Computed values

HSE06 gives interstitial O near the interface in model 2 of a-SiO2 on a-InGaZnO4 (6.3 Å into the amorphous InGaZnO4 from interface 2, bonded to 1 Ga + 1 In + 1 Zn at charge +2, bonded to 1 Ga + 1 In + 1 Zn at charge -2) (remark: one site in one model; the defect moves or rebonds away from this site; this method missed its lab check) an ε(+1/0) − E_VBM, a-InGaZnO4 of 1.05 eV, a (+1/0) charge transition level below the CBM of amorphous InGaZnO4 of 1.57 eV, an ε(+1/0) − E_VBM, a-SiO2 of 1.81 eV and a (+1/0) charge transition level below the CBM of amorphous SiO2 of 5.67 eV. TASK predicts that an O vacancy with 2 N in place of 2 O beside it near the interface of amorphous Al2O3 on amorphous InGaZnO4 (6.4 Å into the amorphous InGaZnO4 from interface 1) (remark: one site in one model; one charge is only metastable; the glass itself may hold the carrier; a nearby site is lower; a lower state of another sort isn't counted; includes a wider rearrangement of the stack; an unsure charge correction; the same calculation in HSE06 missed its lab check) has an ε(+6/+5) − E_VBM, a-InGaZnO4 of -0.07 eV.